Formula & Symmetry & Case & Theory & Electron affinity [eV] \\
\hline
ScTaO$_4$ & P2/m & atomically thin sheet, 3 layers & r2SCAN+D3(BJ) & 4.3 \\